r²SCAN+rVV10 gives a 5-atom Al cluster on bare β-Mo2N(001) (lowest form found, unreacted with the surface) (remark: this method missed its lab check; the slab's magnetism may be an artefact) a cluster binding energy per atom vs. separated adatoms on the surface (positive = bound) of 0.24 eV, an adatom detachment energy (one atom, final state an isolated adatom) of 0.31 eV, a per-atom energy with the bulk metal as zero of -0.57 eV, a binding energy per atom relative to free atoms (positive = bound) of 4.31 eV and a splitting energy into 3-atom + 2-atom adsorbed clusters of 0.42 eV.
r²SCAN+rVV10 gives one HF molecule in amorphous SiCN:H with a hydrogen content of 21 at.% (simulation cell Si46N32C26H28) (passing through a ring of 9 Si, 4 C and 5 N at one cell's bottleneck, centered 1.35 Å from the nearest atom of the glass before gas insertion, closest approach H to H 1.80 Å) (remark: not checked against measurements; the glass is a bond-switching model; for the intact gas, which may also react with the glass) an activation energy for permeation, from the gas phase to the top of the easiest path through the glass of 0.89 eV, an ETS − E_min for diffusion (TS: highest point of the easiest path through the glass, min: lowest-energy site) of 1.67 eV and a zero-point contribution to the permeation barrier of 0.07 eV.
HSE06 on r²SCAN+rVV10 geometries predicts that a 5-layer stack of WS2 in AbA CaC AbA BcB CbC stacking (bottom-up stacking notation, uppercase anions) (remark: not checked against measurements) has an atom-averaged electrostatic potential of layer 2 minus that of layer 1 (counting from the bottom) of 54.3 mV, an atom-averaged electrostatic potential of layer 3 minus that of layer 2 (counting from the bottom) of -49.0 mV, an atom-averaged electrostatic potential of layer 4 minus that of layer 3 (counting from the bottom) of -49.8 mV and an atom-averaged electrostatic potential of layer 5 minus that of layer 4 (counting from the bottom) of -6.8 mV.
r²SCAN+rVV10 predicts that Ta(NtBu)(NMe2)3 adsorbed on α-cristobalite SiO2(101) with 4.9 single silanols per nm² (non-dissociative adsorption, θ = 0.61 nm⁻²) (remark: at best metastable, as a reacted form is lower in r2SCAN+rVV10) has a shortest adsorbate–surface Ta–H distance of 2.63 angstrom, a d_min(H···N) for O-H···N hydrogen bonds donated by the surface of 1.66 angstrom, a largest change in Ta-N bond length on adsorption of 0.031 angstrom and a largest change in C-N bond length on adsorption of 0.019 angstrom.
ωB97M-V//r²SCAN+rVV10 with a CCSD(T) cluster correction gives the reaction H2O(g) → OH* + H* (dissociative adsorption) at the two atoms of one dimer (bare Ge and bare Ge) on otherwise H-passivated Si(001)-2×1 surface (lateral cell area of 2.36 nm²) (remark: r2SCAN+rVV10 missed its lab check on barriers) a barrier height referenced to the adsorbed state of 0.81 eV, a saddle-point energy relative to the separated reactants of 0.25 eV and a reverse activation barrier Ea(rev) of 1.73 eV.
RPBE//rev-vdW-DF2 gives the reaction CH3NC* → CH2NC* + H* on Ni-terminated δ-Ni2Si(100) (axes b < a < c) (remark: not checked against measurements) a reaction energy at infinite separation of the adsorbed species of 0.66 eV.
rev-vdW-DF2 gives the band of the torsion of OH2 bonded to Ga (the 2nd highest in wavenumber of 3 such; one mode per cell) on GaN(0001) with OH and H2O coadsorbed in a 3:1 ratio and occupying all top-layer Ga sites (A_cell = 1.0 nm²) (remark: not checked against measurements; the slab has an unscreened polarization field) an infrared intensity I⊥ (per cell, field perpendicular to the surface plane) of 0.0 km/mol.
RPBE//rev-vdW-DF2 gives the decomposition of surface-bound CH2CCH to surface-bound CHCCH and hydrogen adatom on Mo(110) (remark: not checked against measurements) a reaction energy at infinite separation of the adsorbed species of -0.17 eV.
r2SCAN gives a carbon atom occupying a hafnium lattice site (CHf) in monoclinic hafnium dioxide in P21/c, #14 (remark: this charge state isn't settled) a shortest C–O bond length, q = -4 of 1.45 angstrom and an off-center displacement of C (charge state -4) of 2.27 angstrom.
r2SCAN predicts that a hydrogen–hydrogen defect pair (H_i–H_i) in baddeleyite (zirconium oxide) (most stable configuration of each charge state) (remark: not checked against measurements) has a relaxation volume ΔV_rel of the 0 charge state of 3.7 Å^3, a rate of change of formation energy with (001) in-plane biaxial tensile strain at charge 0 of -58 meV/% and a strain derivative of the defect formation energy under uniaxial tension along [100], charge state 0 of -7 meV/%.
rev-vdW-DF2 predicts that the reaction Al(CH3)(Cp)* → Al(Cp)* + CH3* on Al/Co-terminated CoAl(110) has a dTS(Al-C), breaking bond of 2.47 angstrom, a magnitude of the imaginary vibrational wavenumber at the saddle point, slab kept rigid of 158 cm-1, a net charge on the adsorbate at the saddle point (Bader partitioning) of -0.38 e and a zero-point energy contribution to the forward activation barrier of -0.04 eV.
DD-PBE0 gives amorphous indium gallium zinc oxide (In:Ga:Zn = 3:1:1 in atomic ratio) with interstitial chlorine (for EF at the CB minimum and ½Cl2 as the reservoir, at the position where Cl settles at charge -1 as chloride, with bond distances of 2.36 Å to Zn and of 2.60 and 2.62 Å to In) (remark: a learned potential made the glass; not checked against measurements; one site in one model; includes a lasting rearrangement of the glass) a formation energy of the defect in the -1 charge state of -1.22 eV.
ωB97M(2)//PBE0-D3(BJ) predicts that the gas-phase reaction Ge(NEt2)4 → GeH(NEt2)3 + EtN=CHMe (remark: not checked against measurements) has an enthalpy of activation at 298 K (one step) of 291.3 kJ mol⁻¹.
PBEsol on rescaled r²SCAN geometries predicts that vacancy-trapped fluorine in titanium (Ti) in P63/mmc, #194 (F coordinated by 5 Ti, vacancy formation energy included, F from HF releasing H2) (remark: not checked against measurements) has a solution energy E_sol excluding zero-point energy of 0.82 eV and an energy of solution corrected for zero-point vibrations using r2SCAN frequencies of 0.76 eV.
scalar-relativistic Hartree-Fock gives a two-atom system of uncharged Mg and Rb in free space (unrestricted formalism, lowest electronic state obtained) (remark: unlike r2SCAN's) a twice the total spin projection (2S_z) at 0.8 Å of 3.
harmonic transition-state theory on optB88-vdW//rev-vdW-DF2 predicts that Al(C2H5)_ads + H_ads → Al_ads + C2H6_ads on aluminum-terminated RuAl(100) (remark: the same calculation in rev-vdW-DF2 missed its lab check on barriers; a lower minimum lies just before the saddle) has a base-10 logarithm of the per-site forward rate constant in s⁻¹ at 200 °C and unit coverages of -1.8, a base-10 logarithm of the per-site forward rate constant in s⁻¹ at 300 °C and unit coverages of 0.9 and a base-10 logarithm of the per-site forward rate constant in s⁻¹ at 400 °C and unit coverages of 2.8.
r2SCAN gives wurtzite-structure Al0.67Sc0.33N with 12.5% of its cation sites occupied by La (single-domain, fully relaxed Al26Sc16La6N48 supercell, one special quasi-random structure) (remark: not checked against measurements) a piezoelectric coefficient e33 of 2.11 C/m², a piezoelectric coefficient e31 of -0.68 C/m², a piezoelectric coefficient e15 of -0.38 C/m² and an e31,f piezoelectric coefficient of a substrate-clamped film of -1.86 C/m².
CCSD(T)//ωB97X-D3(BJ) predicts that gaseous MoCl(OEt) (name: chloro(ethoxo)molybdenum) (remark: not checked against measurements) has a VIE of 7.77 eV, an adiabatic IE of 7.25 eV, an EA (vertical) of 0.89 eV, an adiabatic electron affinity (EA_a) of 1.50 eV and an anion vertical electron detachment energy (VEDE) of 2.01 eV.
B2GP-PLYP-D3(BJ)//ωB97X-D3(BJ) gives H⁻ production by DEA to gas-phase InH2Br with InHBr as the neutral fragment (remark: not checked against measurements) a thermochemical threshold at 0 K of 2.28 eV.
HSE06 on r²SCAN+rVV10 geometries predicts that brookite TiO2 with 2 Ce for Ti in 8 formula units (one quasi-random cell, stress-free, space group Pc) (remark: not checked against measurements; the brookite cell's phonons weren't tested) has a calculated bandgap energy of 3.74 eV.
HSE06 predicts that N occupying the oxygen site in underdense a-InGaZnO4 (ρ = 5.53 g cm⁻³) (first shell of the O site before the defect is introduced: Ga at 1.86 Å, Zn at 1.96 Å, In at 2.11 Å) (remark: a learned potential made the glass; not checked against measurements, and a related check on crystals missed; a single hole may be bound too weakly; one site in one model) has a (+1/0) thermodynamic transition level below the conduction band edge of 0.89 eV, a (0/−1) thermodynamic transition level below the conduction band edge of 0.85 eV, a (+1/0) thermodynamic transition level above the valence band edge of 1.78 eV and a (0/−1) thermodynamic transition level above the valence band edge of 1.81 eV.
B3LYP-D4/C-PCM predicts that the cleavage of the Si–H bond in the Si(GeH3)2(SiH3)–H cluster model of SiGe by OH⁻ in aqueous solution (3 extra explicit H2O, [etchant] = 1 M, associative pathway) (remark: this method missed its lab check) has a Gibbs energy change at 25 °C on going from the structure at the foot of the ωB97M-V barrier to the one at its top of 98.3 kJ mol⁻¹.
r²SCAN+rVV10 gives a short-circuited V(001)/PbTiO3(001)/V(001) capacitor with a tetragonal P4mm film (17 cation layers, PbO-terminated, bcc V strained to match the film, abrupt interfaces, single domain) (remark: not checked against measurements; the electrode is strained by up to 7.9%; carriers spilled into the film in r2SCAN+rVV10, so barriers and fields reflect a pinned band edge, not the interface) a bulk-normalized out-of-plane polarization at the film's midplane of 104 %.
HSE06 predicts that H interstitial near the nitrided SiO2/4H-SiC interface on the polar (0001) and (000-1) faces (1.9 Å inside amorphous SiO2 from interface 1 between nitrided SiO2 and the (0001) Si face of 4H-SiC, coordinated by 1 N (q = +1) or 1 Si (q = -1)) (remark: one site in one model; one charge is only metastable; this method missed its lab check) has a +1/0 CTL referenced to the 4H-SiC VBM of 3.81 eV, an EC − ε(+1/0) of 4H-SiC of -0.68 eV, a trap energy ET − EV for the +1/0 transition, with respect to the a-SiO2 valence band of 6.36 eV and a trap depth below the conduction band of amorphous SiO2, +1/0 transition of 1.12 eV.